## GdCl₄ in C2/m
r2SCAN+rVV10 results
spacing of the two lowest conduction bands in the spin channel of the CBM: 0.01 eV
hole mass: 13 mₑ
in-plane hole effective mass: 8.9 mₑ
mh* (DOS): 14 mₑ
effective density of states at the valence band edge at 300 K: 1.4e+21 cm⁻³
ΔE to next VB (same spin): 0.00 eV

## CsPaOsO₆ in Imma
r²SCAN results
6d-projected local density of states at the Fermi level per eV per protactinium atom: 0.15
5f-projected local density of states at the Fermi level per eV per protactinium atom: 0.33
5d-projected local density of states at the Fermi level per eV per osmium atom: 2.28
2p-projected local density of states at the Fermi level per eV per oxygen atom: 0.35

## K6MnSe4 in P63mc
r2SCAN+rVV10 shifted to the HSE06 gap results
refractive index for 589 nm light polarised normal to the c axis: 2.05
refractive index for 589 nm light polarised parallel to the c-axis: 2.03

## Sc₂BiTe in Pbcm
r2SCAN+rVV10 results
average imaginary part of the interband relative permittivity (800–2500 nm): 9.8

## BaSrCa₂Au in P4/mmm
r²SCAN results
Ca–Au nearest-neighbor distance: 2.97 Å
Sr–Au nearest-neighbor distance: 3.09 Å
Ba–Sr nearest-neighbor distance: 4.20 Å

## Ti₄SnC₃ in P6₃/mmc
r²SCAN results
λ_dip (reflectance): 450 nm
R at the reflectance dip: 45 %

## Sr₂BiGeSe₅ in Cmc2₁
r2SCAN+rVV10 results
calculated band gap including spin-orbit coupling: 0.00 eV

## BiPd3O6 in Cmmm
r²SCAN results
O 2p PDOS per atom integrated over occupied states: 4.9
mean energy of the filled oxygen 2p states measured from the Fermi level: -4.58 eV